Simulation summary

## initially bare GaN(10-10), after replacing 2.0 N per nm² by 3 F each, removal of one surface atom as GaF3(g), 0.99 nm² cell
HSE06//r2SCAN+rVV10 results
remark: not checked against measurements; an upper bound
removal energy (at the easiest site found, with any ligands taken from the surface): 3.80 eV

## non-crystalline In–Ga–Zn oxide with [In]:[Ga]:[Zn] = 1:1:2, O atom (bonded to 2 In and 2 Zn; 3.06 Å from the defect) at interstitial H (charge -1; as H on metal; nearest metals Zn at 1.6 Å, Zn at 1.9 Å, Ga at 2.5 Å, Zn at 2.6 Å and Ga at 3.0 Å)
r2SCAN results
remark: not checked against measurements; a learned potential made the glass; usually not the lowest form at this charge; without the cell's charged background, about 0.2 eV higher per unit of positive charge; with the core hole its sign may differ
initial-state O 1s binding-energy shift (relative to its element's mean in the defect-free film): -0.29 eV
initial-state O 1s binding-energy shift (relative to the same atom without the defect): -0.04 eV

## SiH3(NMe2) adsorbed on fluorinated wurtzite ZnO(0001), with 5.6 bridging F per nm², associative (non-dissociative) adsorption at 0.92 nm⁻²
r2SCAN+rVV10 results
remark: the slab has an unscreened polarization field; a bond of the surface opens
shortest bond from adsorbate N to surface Zn: 2.09 Å
shortest bond from adsorbate H to surface Zn: 1.74 Å
shortest bond from adsorbate Si to surface F: 1.69 Å
largest change in Si-H bond length on adsorption: 0.135 Å
largest change in Si-N bond length on adsorption: 0.118 Å
largest change in C-N bond length on adsorption: 0.033 Å

## monoclinic hafnium(IV) oxide, W_i, μ_tot(q = +5) = 1 μB, μ_tot(q = +4) = 0 μB
DD-r2SCAN results
remark: the spin is unsure; an unsure charge correction; such values missed their lab check
relaxation energy (charge +5, from the geometry of charge +4): 0.86 eV
Huang Rhys factor (charge +5, from the geometry of charge +4): 19
effective phonon energy (charge +5, along the +5/+4 configuration coordinate): 36 meV
relaxation energy (charge +4, from the geometry of charge +5): 0.88 eV
Huang Rhys factor (charge +4, from the geometry of charge +5): 20
effective phonon energy (charge +4, along the +5/+4 configuration coordinate): 37 meV

## Ni2Si [Pnma], Y migration by the vacancy mechanism, on Ni's site, paired with a vacancy of Ni, axes b < a < c
r2SCAN results
remark: this method missed its lab check; an upper bound
activation energy of diffusion at a fixed vacancy concentration: 1.08 eV

## F-modified α-Al2O3(0001) (O → 2 F, 10.2 nm⁻², from the bare surface), recoil ejection of AlF from the surface, outward-normal kick to the whole AlF group incl. shared ligands, 1 Al-O, 3 Al-F and 1 F-Al bonds to the surface, Al 2.74 Å below the highest atom, 1.37 nm² cell, 0 K, one trajectory, 19.17 eV recoil, departing fragment = kicked atoms plus ligands that stayed on them, minus any that broke away
r2SCAN molecular dynamics results
rise of the departing fragment (at 6.04 fs): 0.53 Å
rise of the departing fragment (at 12.22 fs): 1.03 Å
rise of the departing fragment (at 18.79 fs): 1.51 Å
rise of the departing fragment (at 26.94 fs): 2.02 Å
rise of the departing fragment (at 37.43 fs): 2.54 Å
rise of the departing fragment (at 51.76 fs): 3.01 Å

## aqueous scission of the Si-Si bond in SiHF-Si by water, assisted by NH3, on the edge of a 10-atom silicon cage terminated with H, a cluster model of Si (100), microsolvated by 3 extra waters, 1 mol/L etchant, associative route
PBE0-D3(BJ)/SMD//B3LYP-D4 results
remark: this method missed its lab check
Gibbs energy barrier at 25 °C (largest rise from the reactants or any minimum reached first): 32.2 kJ/mol
log10 of the Eyring rate per bond in s⁻¹ (25 °C, 1 mol/L of etchant): 7.2

## amorphous oxide of In and Zn in the atomic ratio 1:5, O atom (neighbours Zn at 1.97 Å (which has 4 O), Zn at 2.01 Å (4 O), Zn at 2.01 Å (4 O), Zn at 2.10 Å (4 O); 2.02 Å from the defect) at an O vacancy (charge +2; the missing O was bonded to 4 Zn; nearest metals Zn at 1.9 Å, Zn at 2.0 Å, Zn at 2.1 Å, Zn at 2.9 Å and Zn at 3.3 Å), 1 eV smearing, energy calibration from the experimental ZnO peak position
LAK with a full core hole on r2SCAN geometries results
remark: not checked against measurements; a learned potential made the glass
peak cross-section of the O K-edge absorption (1st of 2 peaks): 1.23 Mb
peak cross-section of the O K-edge absorption (2nd of 2 peaks): 0.44 Mb